## Mn$_9$CoAl$_{10}$ [P4/m]
DFT-r2SCAN results
crystal density: 4.99 g/cm³
energy relative to competing phases: 28 meV/atom
cohesive energy per atom: 3.81 eV atom⁻¹
total DOS at the Fermi energy: 0.46 per eV per atom

## Hf$_6$N (6 1 1) [Pmma]
DFT-r2SCAN results
specific surface energy: 2.23 J m-2

## SrCaTeSe [R3m]
the study of doping limits (r2SCAN+rVV10, against HSE06's band edges) results
p-type pinning level E$_{pin}$ − E$_{VBM}$: -0.53 eV
E$_{CBM}$ − E$_{pin}$ for n-type doping: -1.24 eV
larger of the doping-limit offsets E$_C$ − E$_{lim}$(n) and E$_{lim}$(p) − E$_V$: -0.53 eV

## FeCo$_6$Ge$_3$ [P2$_1$/m]
DFT-r2SCAN results
cell volume per atom: 11.7 A^3/atom

## CsCd$_2$AsTe [P4/mmm]
r2SCAN+rVV10 results
E$_f$: -0.65 eV atom⁻¹

## Hf$_5$SnN$_8$ [C2/m]
DFT-r2SCAN results
total magnetic moment per atom: 0.00 μB per atom

## Ni$_2$Se$_3$ [P$\bar{3}$1c]
r2SCAN+rVV10 results
maximum local moment m$_{max}$: 0.64 μ_B
μ_0M_s: 0.04 T
absolute DOS spin polarization at E$_F$: 56 %

## Ruddlesden-Popper Ba2SnO4 [I4/mmm], Mn on Sn's site
r2SCAN, against HSE06's band edges results
E$_C$ − E$_D$: 3.53 eV
acceptor charge transition level referenced to the VBM: 2.83 eV
energy depth of the deepest Mn-related level: 1.54 eV

## SrIn$_2$Se$_2$S$_2$ [Cccm]
HSEsol results
total magnetic moment per atom: 0.00 μB per atom

## Cu2PdMoTe4 [P-42m], (001) surface
DFT-r2SCAN results
specific surface energy: 0.45 J m-2

## Bi$_8$W$_7$Se$_{12}$S$_{14}$ [P3]
r2SCAN+rVV10 results
total magnetic moment per atom: 0.00 μB per atom

## Mg3Se2S [Cc]
r2SCAN+rVV10 results
crystal density: 2.93 g/cm³
energy relative to competing phases: 39 meV/atom
cohesive energy per atom: 3.83 eV atom⁻¹

## Li10BaLa4Al4SiO20 [I-42m]
DFT-HSE06 results
total magnetic moment per atom: 0.00 μB per atom

## hexagonal Y$_2$O$_3$ [P$\bar{3}$m1]
DFT-r2SCAN results
optical permittivity ε$_{opt}$: 4.11
frequency of the lowest Γ-point optical mode: 141 1/cm
maximum zone-center phonon frequency with LO-TO splitting: 650 1/cm
expt.: Y2O3 (Ia-3): electronic permittivity 3.64

## Si$_{16}$S$_{31}$ [P1]
r2SCAN+rVV10 results
STH binding energy: 0.75 eV
ε$_{STH}$ − ε$_{VBM}$: 1.56 eV

## ScGeTe3 [P-31m]
DFT-HSE06 results
theoretical smallest direct gap: 1.46 eV
theoretical band-gap energy (incl. SOC): 0.74 eV

## KEuCo$_4$P$_4$ [Cmmm]
DFT-r2SCAN results
E$_f$: -0.71 eV atom⁻¹

## Ba2Ti9Sb9 [Cm]
r2SCAN+rVV10 results
area-weighted mean surface energy from the Wulff construction: 0.64 J m-2
relative area of the most exposed facet family in the Wulff construction: 59 %
flatness of the minimum-surface-energy crystal shape: 2.99
elongation of the Wulff shape: 1.02
sphericity of the Wulff shape: 0.74
formation energy of a 5 nm nanoparticle: -0.546 eV atom⁻¹

## NdIr$_2$Si$_2$ (1 0 5) [I4/mmm]
DFT-r2SCAN results
specific surface energy: 1.78 J m-2

## Mg$_3$Hf$_3$Ni$_{15}$Si$_7$ [R3m]
DFT-r2SCAN results
shear modulus G: 92 GPa
E-modulus: 233 GPa

## L10 NiZn
DFT-r2SCAN results
crystal density: 8.91 g/cm³
energy relative to competing phases: -51 meV/atom
cohesive energy per atom: 3.32 eV atom⁻¹
total DOS at the Fermi energy: 0.27 per eV per atom

## Lu$_3$GeSi$_4$ [Imma]
DFT-r2SCAN results
total magnetic moment per atom: 0.00 μB per atom

## SrAg$_2$SiSe$_4$ [I222]
r2SCAN+rVV10 results
E$_f$: -0.86 eV atom⁻¹

## WCl$_2$F$_2$ [Immm]
r2SCAN+rVV10 results
E$_f$: -1.87 eV atom⁻¹

## Ta5Re2Pd [P4/mmm]
DFT-r2SCAN results
crystal density: 17.27 g/cm³
energy relative to competing phases: 132 meV/atom
cohesive energy per atom: 7.64 eV atom⁻¹
total DOS at the Fermi energy: 0.59 per eV per atom

## Ti3CuAu2 [Pmma]
DFT-PBEsol results
remark: the magnetic order is undecided
total magnetic moment per atom: 0.00 μB per atom

## Ca$_{14}$Ti$_{13}$H$_2$O$_{39}$ [Pm]
r2SCAN+U results
E$_f$: -3.30 eV atom⁻¹

## H$_2$SiCO [Cmc2$_1$]
DFT-HSE06 results
theoretical smallest direct gap: 6.21 eV

## Sr4ZnPbN2 [Cmmm]
r2SCAN+rVV10 results
total magnetic moment per atom: 0.00 μB per atom

## Ni$_{24}$Zn$_8$N$_7$ [Pm$\bar{3}$m]
DFT-r2SCAN results
cell volume per atom: 10.4 A^3/atom

## CsYHf$_2$Zr$_2$N$_6$ [P$\bar{3}$m1]
DFT-PBEsol results
cell volume per atom: 13.7 A^3/atom

## Na$_4$GaVN$_4$ [P2$_1$/c]
DFT-r2SCAN results
total magnetic moment per atom: 0.00 μB per atom